When hexagonal BaC6 (P6_3/mmc) (partner: Mg(0001)) is calculated with r2SCAN+rVV10, the work of adhesion to Mg(0001) by r2SCAN+rVV10 is 1.03 J/m².
When molybdenum(110) [Im-3m] on hafnium silicate (110) [I4_1/amd] is calculated with r2SCAN+rVV10, the shortest distance across is 2.10 Å and the interface dipole is 0.126 eV.